DFT results

We ran PBE on α-LaC2 (external pressure of 6 GPa) and found that its basal-plane ρλ is 14.00 10⁻¹⁶ Ω m² and its (ρλ)_c is 9.379 10⁻¹⁶ Ω m².
We ran PBEsol on rhombohedral AlAg [R-3m, #166] and found that its basal-plane ρλ is 7.349 10⁻¹⁶ Ω m² and its (ρλ)_c is 11.95 10⁻¹⁶ Ω m².
When hexagonal Tl [P6_3/mmc, #194] (external pressure of 1.5 GPa) is calculated with LDA, the basal-plane ρλ is 12.87 10⁻¹⁶ Ω m² and the (ρλ)_c is 8.754 10⁻¹⁶ Ω m².
When hexagonal Al2AgCu [P-6m2, #187] (same cell size and shape as Co2AgCu) is calculated with PBEsol, the basal-plane ρλ is 10.43 10⁻¹⁶ Ω m² and the (ρλ)_c is 8.096 10⁻¹⁶ Ω m².
We ran PBE on tetragonal TaW2 [I4/mmm, #139] (same cell size and shape as TaNi2) and found that its basal-plane ρλ is 6.323 10⁻¹⁶ Ω m² and its (ρλ)_c is 5.964 10⁻¹⁶ Ω m².
When TiNbCN [R3m] is calculated with PBEsol, the basal-plane ρλ is 7.255 10⁻¹⁶ Ω m² and the (ρλ)_c is 12.73 10⁻¹⁶ Ω m².
When rhombohedral TiHfCO [R3m, #160] is calculated with PBEsol, the basal-plane ρλ is 8.438 10⁻¹⁶ Ω m² and the (ρλ)_c is 23.93 10⁻¹⁶ Ω m².
When tetragonal W2Nb [I4/mmm, #139] is calculated with PBEsol, the basal-plane ρλ is 8.710 10⁻¹⁶ Ω m² and the (ρλ)_c is 10.32 10⁻¹⁶ Ω m².